First-principles data

(101̄3)-oriented alpha-Ti₃SiC₂ surface by r²SCAN -> E_surf 2.7 J/m²
hexagonal HoMn₆Ge₆ (holmium manganese germanide) in P6/mmm, hexagonal, (0001) face by r²SCAN -> E_surf 1.6 J/m²
SmNi2P2 in I4/mmm, (103) surface, no spin by r²SCAN -> E_surf 1.1 J/m²
(100)-oriented monoclinic LaLu(BO₃)₂ surface in P2₁/m, monoclinic by r²SCAN (remark: perhaps lowered by a distortion) -> E_surf 0.8 J/m²
(221)-oriented cubic W-Mo-Tc compound WMo₂Tc surface in Fm3̄m, cubic by r²SCAN -> E_surf 3.2 J/m²
cubic TaIrSi (tantalum iridium silicide) in F4̄3m, cubic, (331) face by r2SCAN+rVV10 (remark: may be polar) -> E_surf 3.0 J/m²
monoclinic MnPtO₄ (manganese platinum oxide) in P2/m, monoclinic, (102̄) face by r²SCAN (remark: may be polar) -> E_surf 1.5 J/m²
KTaN2 in I-42d, (101) surface by r²SCAN (remark: may be polar) -> E_surf 1.6 J/m²
(010)-oriented triclinic CuAl₃SiAs₄Se surface in P1, triclinic by r²SCAN -> E_surf 0.8 J/m²
(0001)-oriented hexagonal Yb-Cu-Al compound YbCu₂Al surface in P6₃/mmc, hexagonal by r²SCAN -> E_surf 1.1 J/m²
(001)-oriented orthorhombic Sr₆PbFe₄O₁₀Br₄Cl₂ surface in Pmm2, orthorhombic by r2SCAN+U -> E_surf 0.1 J/m²
tetragonal HgZnSnS₄ (mercury zinc tin sulfide) in I4̄, tetragonal, (100) face by r2SCAN+rVV10 -> E_surf 0.5 J/m²
Ir3B2 in R-3c, (01-12) surface by r²SCAN -> E_surf 2.0 J/m²
monoclinic AgCuO₂ (silver copper oxide) in P2₁/c, monoclinic, (111̄) face by r²SCAN -> E_surf 1.0 J/m²
(100)-oriented triclinic Cd₂ZnGaSi₂As₅S surface in P1, triclinic by r²SCAN -> E_surf 0.6 J/m²
tetragonal Fe₂Co₇Al₂B₈ (iron cobalt aluminum boride) in I4̄m2, tetragonal, (114) face by r²SCAN -> E_surf 2.2 J/m²